{"compound": "2H-WS2", "system": "point defect Cl_S", "method": "HSE06 hybrid DFT", "remark": "this method missed its lab check on levels", "zero phonon line (hole capture at charge 0) [eV]": 1.05, "relaxation energy (hole capture at charge 0) [eV]": 0.41, "mean phonon energy (hole capture at charge 0) [meV]": 23, "lower bound on the Huang Rhys factor (hole capture at charge 0)": 17.6, "classical barrier to nonradiative capture (hole capture at charge 0) [eV]": 0.24, "emission peak if radiative (hole capture at charge 0) [eV]": 0.64}
{"compound": "rhombohedral YOF", "system": "point defect Na_Y", "method": "r²SCAN with HSE06 band edges", "remark": "a charge may not be stable", "zero phonon line (electron capture at charge -1) [eV]": 4.93, "relaxation energy (electron capture at charge -1) [eV]": 1.17, "mean phonon energy (electron capture at charge -1) [meV]": 47, "lower bound on the Huang Rhys factor (electron capture at charge -1)": 24.8, "classical barrier to nonradiative capture (electron capture at charge -1) [eV]": 3.03, "emission width at 300 K (electron capture at charge -1) [eV]": 0.65}
{"compound": "ZB GaAs", "system": "point defect Ru_Ga", "method": "HSE06 hybrid DFT", "zero phonon line (electron capture at charge +1) [eV]": 0.77}
{"compound": "4H-SiC", "space_group": "P63mc", "system": "Au on Si's site, on the 2b site with 4 C neighbours at a mean 1.89 Å", "method": "HSE06 hybrid DFT", "zero phonon line (electron capture at charge 0) [eV]": 1.61, "relaxation energy (electron capture at charge 0) [eV]": 0.23, "mean phonon energy (electron capture at charge 0) [meV]": 85, "lower bound on the Huang Rhys factor (electron capture at charge 0)": 2.7, "classical barrier to nonradiative capture (electron capture at charge 0) [eV]": 2.11, "emission peak if radiative (electron capture at charge 0) [eV]": 1.38}
{"compound": "ceria (CeO2)", "space_group": "Fm-3m", "system": "Mg on Ce's site", "method": "DD-RSH-CAM", "zero phonon line (electron capture at charge +1) [eV]": 3.25, "relaxation energy (electron capture at charge +1) [eV]": 1.44, "mean phonon energy (electron capture at charge +1) [meV]": 96, "lower bound on the Huang Rhys factor (electron capture at charge +1)": 14.9, "classical barrier to nonradiative capture (electron capture at charge +1) [eV]": 0.57, "emission peak if radiative (electron capture at charge +1) [eV]": 1.81}
{"compound": "wurtzite CdS", "space_group": "P6_3mc, hexagonal", "system": "point defect Ag_Cd", "method": "HSE06 hybrid DFT", "remark": "a lower state may be missing", "zero phonon line (electron capture at charge 0) [eV]": 1.66, "relaxation energy (electron capture at charge 0) [eV]": 0.27, "mean phonon energy (electron capture at charge 0) [meV]": 30, "lower bound on the Huang Rhys factor (electron capture at charge 0)": 8.9, "classical barrier to nonradiative capture (electron capture at charge 0) [eV]": 1.80, "emission peak if radiative (electron capture at charge 0) [eV]": 1.39}
{"compound": "t-ZrO2", "system": "point defect Mn_i", "method": "DD-RSH-CAM", "remark": "a lower state may be missing; this method missed its lab check on levels", "zero phonon line (electron capture at charge +3) [eV]": 3.44, "relaxation energy (electron capture at charge +3) [eV]": 1.99, "mean phonon energy (electron capture at charge +3) [meV]": 69, "classical barrier to nonradiative capture (electron capture at charge +3) [eV]": 0.26, "emission peak if radiative (electron capture at charge +3) [eV]": 1.45, "emission width at 300 K (electron capture at charge +3) [eV]": 0.94}
{"compound": "alpha-Si3N4", "system": "point defect Pd_Si, 6c Wyckoff site, 4 N neighbors, mean distance 1.74 Å", "method": "HSE06 hybrid DFT", "zero phonon line (hole capture at charge -2) [eV]": 3.24, "relaxation energy (hole capture at charge -2) [eV]": 1.01, "mean phonon energy (hole capture at charge -2) [meV]": 66, "classical barrier to nonradiative capture (hole capture at charge -2) [eV]": 1.22, "emission peak if radiative (hole capture at charge -2) [eV]": 2.23, "emission width at 300 K (hole capture at charge -2) [eV]": 0.66}